Calculated properties

Crystal, Space group, System, Functional, Remark, Result
a-In–Ga–Zn–O with cation ratio In:Ga:Zn = 1:1:4, -, "O atom (neighbours Ga at 1.84 Å (which has 4 O), Zn at 1.92 Å (5 O), Zn at 1.95 Å (4 O)), undefected host, quenched structure no. 3, broadening width 1 eV, energies corrected to reproduce the experimental peak in ZnO", r²SCAN with half a core hole, such values missed their lab check; a learned potential made the glass, O K-edge onset energy (σ = 0.25 Mb) 531.95 eV; spectral centroid Ec of the oxygen K-edge absorption in the range 528 to 548 eV 539.03 eV; energy position of peak 1 of 3 in the O K-edge X-ray absorption near-edge structure 534.9 eV; hν at the 2nd of 3 O K-edge absorption maxima 537.4 eV; photon energy at the 3rd of 3 O K-edge absorption maxima 545.0 eV
CsCl-type RuSi, "Pm-3m, #221", -, TASK, not checked against measurements, ρ₀λ figure of merit in the constant-mean-free-path approximation 19.8 ×10⁻¹⁶ Ω m²
surface obtained by adding 10.2 Cl atoms per nm² to pristine Si(100) with tilted dimers in p(2×2) order, -, "one impact of a neutral 25 eV Ar atom, incident along the normal, aimed at a point 0.1 Å from the highest Si atom, on a line that passes 1.85 Å from Cl 1.0 Å above the top and 0.10 Å from Si at the top, slab at 0 K", PBEsol on r²SCAN geometries, "not checked against measurements; one trajectory, not a mean", E(relaxed slab) + E(departed species at rest) − E(initial slab) − E(free projectile) 1.53 eV
"one Cu atom on free-standing monolayer 1H-MoS2 with one S vacancy in the top face, under 6% biaxial tensile strain", -, -, HSE06+rVV10 on r²SCAN+rVV10 geometries, the same calculation in r2SCAN+rVV10 missed its lab check, "binding energy at the most stable site, relative to the free atom (positive = bound) 3.07 eV; relative energy of the permeation transition state (reference: isolated atom) -2.56 eV; energy change from an adatom on the pristine sheet to the most stable site -0.70 eV; transition-state energy for passing through the sheet, relative to an adatom on the pristine sheet -0.19 eV"
reaction chd* → cyclo[CH2CHCHCHCHCH]* + H* on Al-terminated Al3Ti(110), -, "chd: 1,3-cyclohexadiene", r²SCAN+rVV10//rev-vdW-DF2, the same calculation in rev-vdW-DF2 missed its lab check, transition-state energy relative to the adsorbed reactant 0.90 eV; transition-state energy relative to the gas-phase reactant 0.12 eV
cubic Al, "Fm-3m, #225", "complex of two manganese atoms replacing two aluminum atoms, supercell size: 108 sites", RPBE on rescaled r²SCAN geometries, "not checked against measurements; takes r2SCAN's k-mesh correction, which is too large for this functional; may not be converged with the k-mesh; only an order of magnitude, with no vibrational entropy", "log₁₀ K_pair at 100 °C (dilute-limit equilibrium ratio of pair concentration to the product of isolated-solute concentrations, all per host atom) 2.3; log₁₀ K_pair at 400 °C (dilute-limit equilibrium ratio of pair concentration to the product of isolated-solute concentrations, all per host atom) 1.8"
Mo((CH3)3CN)2(CH3NCH2)(N(CH3)2) adsorbed on Mo(110) precovered with 24.0 B per nm², -, slab area 1.75 × 10⁻¹⁴ cm² per cell, rev-vdW-DF2, this method missed its lab check on clean surfaces; the search may have missed a lower arrangement of the layer, "formation energy referenced to solid Mo and gas-phase CH4, NH3 and H2 6.94 eV; change in adsorption energy relative to the clean surface (positive = weaker binding) 1.30 eV"
"I2 on Si-terminated MnP-type RhSi(011), axes b < a < c", -, -, rev-vdW-DF2, "this method missed its lab check on binding energies; some starts fell apart, so it may be short-lived", "ΔG of adsorption at 200 °C and a pressure of 10 Pa, harmonic adsorbate model 0.00 eV; ΔG of adsorption at 300 °C and a pressure of 10 Pa, harmonic adsorbate model 0.23 eV; ΔG of adsorption at 400 °C and a pressure of 10 Pa, harmonic adsorbate model 0.46 eV"
a-In–Ga–Zn–O with cation ratio In:Ga:Zn = 2:3:1, -, "Ga atom (neighbours O at 1.92, 1.97, 2.00, 2.00 and 2.05 Å; H at 1.78 Å; nearest metal In at 3.01 Å; 1.78 Å from the defect) at interstitial H (charge -1; as H on metal; nearest metals Ga at 1.8 Å, In at 2.0 Å, Ga at 2.8 Å, Ga at 3.0 Å and Ga at 3.2 Å)", HSE06 on r²SCAN geometries, such values missed their lab check; a learned potential made the glass; usually not the lowest form at this charge, gallium-71 quadrupolar coupling C_Q -10.2 MHz; ηQ 0.40
isolated neutral C–Pd diatomic system, -, "lowest state identified, atoms colliding head-on, vs. initial relative kinetic energy", scalar-relativistic Hartree-Fock, not checked against measurements, closest-approach distance at 1 eV 1.492 angstrom; closest-approach distance at 3 eV 1.372 angstrom; closest-approach distance at 10 eV 1.194 angstrom; closest-approach distance at 30 eV 1.008 angstrom; closest-approach distance at 100 eV 0.800 angstrom; closest-approach distance at 300 eV 0.615 angstrom
the reactant complex of the gas-phase reaction Ru(C2H5)Cp(CO) + HOSiH2OSiH2OH → RuH(OSiH2OSiH2OH)(C2H5)Cp(CO), -, singlet; second reactant: a molecular model of a pair of neighbouring silanols; surface modeled: silica, r²SCAN-D4//ωB97X-D3(BJ), not checked against measurements, ΔH(298 K) relative to separated reactants -46.8 kJ/mol
gaseous SiHFClBr⁺, -, "doublet, cation of: bromochlorofluorosilane", ωB97X-D3(BJ), -, zero-point vibrational energy 0.395 eV; minimum harmonic frequency ω_min 139 cm⁻¹; highest normal-mode frequency (harmonic) 2398 cm⁻¹
the gas-phase dissociative ionization e⁻ + MoClBr → MoCl + Br⁺ + 2 e⁻, -, -, B2GP-PLYP-D3(BJ)//ωB97X-D3(BJ), not checked against measurements, thermochemical threshold Eth(0 K) 15.06 eV
gas-phase reaction PtF6 → PtF5 + F, -, -, optB88-vdW//PBE0-D3(BJ), not checked against measurements; spin-orbit coupling is treated only roughly, reaction enthalpy at 298 K 289.9 kJ/mol
gaseous NI2⁻, -, "triplet, in loosely held pieces, anion of: nitrogen diiodide", ωB97X-D3(BJ), -, harmonic vibrational frequency of mode 1 of 4 (ascending order) 87 cm⁻¹; harmonic vibrational frequency of mode 2 of 4 (ascending order) 98 cm⁻¹; harmonic vibrational frequency of mode 3 of 4 (ascending order) 98 cm⁻¹; harmonic vibrational frequency of mode 4 of 4 (ascending order) 581 cm⁻¹
a-In–Ga–Zn–O with cation ratio In:Ga:Zn = 4:2:3, -, "O atom (bonded to 2 In, 1 Ga and 1 Zn; 3.22 Å from the defect) at interstitial H (charge -1; as H on metal; nearest metals In at 1.8 Å, Zn at 2.3 Å, In at 2.8 Å, Zn at 3.0 Å and Zn at 3.1 Å)", DFT (r2SCAN), such values missed their lab check; a learned potential made the glass; usually not the lowest form at this charge, ¹⁷O quadrupolar coupling constant C_Q 1.82 MHz; ηQ 0.82
interstitial H in amorphous InGaZnO4 (cooled at 270 K/ps), -, 168-atom sample no. 2, DFT (r2SCAN), "a learned potential made the glass; the activation energy is too high, to judge by measurements", "long-range migration enthalpy Em from the ground-state site, q = +1 1.55 eV"
non-crystalline Ga2O3, -, "Ga atom (bonded to 5 O; 3.81 Å from the defect) at an O vacancy (charge +2; the missing O was bonded to 3 Ga; nearest metals Ga at 2.6 Å, Ga at 2.8 Å, Ga at 2.8 Å, Ga at 3.0 Å and Ga at 3.2 Å)", DFT (r2SCAN), "such values missed their lab check; a learned potential made the glass; the sign means little, as η is near 1", gallium-71 quadrupolar coupling C_Q 11.5 MHz; ηQ 0.90
CCHCH2CCCH2CHC* + O* → CCHCH2CCCHCHC* + OH* on Rh(211), -, -, harmonic transition-state theory on optB88-vdW//rev-vdW-DF2, the same calculation in rev-vdW-DF2 missed its lab check on barriers, "200 °C forward rate constant per site at unit coverages, log10(k/s⁻¹) 4.0; 300 °C forward rate constant per site at unit coverages, log10(k/s⁻¹) 5.6; 400 °C forward rate constant per site at unit coverages, log10(k/s⁻¹) 6.7; log10(k_rev/s⁻¹) at 300 °C, per site at unit coverages 0.1"
zinc blende Al0.83Sc0.17N doped with 4.17% La on the cation sites, -, "fully relaxed, single Al38Sc8La2N48 SQS", DFT-PBEsol, not checked against measurements, lattice constant a 4.502 angstrom
bare tungsten(110), -, "MoO2Cl2 adsorbed on a full inhibitor layer of trimethoxy(propyl)silane (bound by Si(nPr)(OMe)3 → SiC5H13O2* + CH2O* + ½ H2; 2.0 per nm²), 1.48 nm² of surface per supercell", rev-vdW-DF2//r²SCAN+rVV10, "not checked against measurements; the adsorbed precursor is ionized, so this holds only at about one per cell; the reference layer relaxed to a lower form", "adsorption energy for molecular (undissociated) adsorption, negative if favorable -1.04 eV"
gas-phase reaction ZrCl3(NHtBu) → ZrCl3(NH2) + Me2C=CH2, -, -, transition-state theory on ωB97M(2)//PBE0-D3(BJ), not checked against measurements, log10 of the HPL rate constant k∞ in s⁻¹ at 200 °C -14.7; log10 of the HPL rate constant k∞ in s⁻¹ at 300 °C -9.6; log10 of the HPL rate constant k∞ in s⁻¹ at 400 °C -6.0
C2* → 2 C* on the Al/Ni-terminated NiAl(110) surface, -, -, r²SCAN+rVV10//rev-vdW-DF2, not checked against measurements, reaction energy with each species adsorbed separately 0.20 eV
a-In–Ga–Zn–O with cation ratio In:Ga:Zn = 1:1:2, -, hydroxyl's H at an O vacancy holding two H (charge +2), DFT (r2SCAN), "such values missed their lab check, which had only other elements; a learned potential made the glass; some sites include a lasting rearrangement of the glass", "mean abs(C_Q) for ²H over 5 sites 0.245 MHz; lowest absolute value of C_Q(²H) across 5 sites 0.202 MHz; ²H nuclear quadrupole coupling constant C_Q (absolute value, maximum over 5 sites) 0.299 MHz; standard deviation (1σ) of the magnitude of the ²H quadrupolar coupling constant C_Q over 5 sites 0.042 MHz"